Simulation summary

* Sr2Mg2Zn3AgSi4 [Cm]: HISS (remark: doubtful: it includes the strain energy of another functional's geometry) energy of mixing from SrMgAg2Si2 and SrMgZn2Si2 in the P-3m1 structure 0.404 meV/atom
* SrMgZnAgSi2 [Cm]: HISS (remark: doubtful: it includes the strain energy of another functional's geometry) energy of mixing from SrMgAg2Si2 and SrMgZn2Si2 in the P-3m1 structure 17.12 meV/atom
* Sr2Mg2ZnAg3Si4 [Cm]: HISS (remark: doubtful: it includes the strain energy of another functional's geometry) energy of mixing from SrMgAg2Si2 and SrMgZn2Si2 in the P-3m1 structure 6.022 meV/atom